r2SCAN meta-GGA run on amorphous mixed oxide of indium, gallium and zinc in the atomic proportions 4:2:3, Zn atom (with a share of the trapped electrons; neighbours O at 1.94 and 2.05 Å; H at 1.69 Å; nearest metal Ga at 2.46 Å; 1.45 Å from the defect) at an O vacancy with one H 2.2 Å away (charge -1; as H on metal; the missing O was bonded to 1 In, 1 Ga and 2 Zn; the metals nearest to the vacant site are Zn at 1.4 Å, Ga at 1.5 Å, Zn at 2.0 Å, In at 2.4 Å and Zn at 3.4 Å) (remark: such values missed their lab check; a learned potential made the glass; it may ionize in a larger cell; metals trap two of the electrons, and in HSE06 such forms are almost never as stable as charge +1) finished: ⁶⁷Zn quadrupole coupling C_Q (eQV_zz/h) = 11.5 MHz, EFG asymmetry parameter η = 0.64
LAK on r2SCAN geometries run on amorphous In-Ga-Zn oxide (In:Ga:Zn = 2:1:3), Zn atom (bonded to 4 O at 1.99 to 2.06 Å), defect-free, quenched sample 5 (remark: such values missed their lab check; a learned potential made the glass) finished: ⁶⁷Zn quadrupole coupling C_Q (eQV_zz/h) = 5.2 MHz
HSE06 on r2SCAN geometries run on amorphous In-Ga-Zn oxide (In:Ga:Zn = 5:1:3), Zn atom (bonded to 5 O; to 4 O without the defect; 3.79 Å from the defect) at an O vacancy holding one H (charge -1; as H on metal; the missing O was bonded to 2 In and 2 Zn; nearest metals In at 1.7 Å, In at 2.0 Å, Zn at 2.3 Å, Zn at 2.9 Å and Ga at 3.6 Å) (remark: such values missed their lab check; a learned potential made the glass; it may ionize in a larger cell; metals trap two of the electrons, and in HSE06 such forms are almost never as stable as charge +1) finished: ⁶⁷Zn quadrupole coupling C_Q (eQV_zz/h) = -17.4 MHz
HSE06 on r2SCAN geometries run on amorphous ternary oxide containing indium and zinc in a mole ratio of 2 to 1, Zn atom (neighbours O at 1.92, 1.95, 1.97 and 2.13 Å; nearest metal Zn at 2.69 Å; 2.83 Å from the defect) at interstitial H (charge +1; as a hydroxyl; nearest metals In at 2.7 Å, In at 2.8 Å, Zn at 2.8 Å, In at 2.9 Å and In at 3.1 Å) (remark: such values missed their lab check; a learned potential made the glass) finished: ⁶⁷Zn quadrupole coupling C_Q (eQV_zz/h) = 35.3 MHz, EFG asymmetry parameter η = 0.51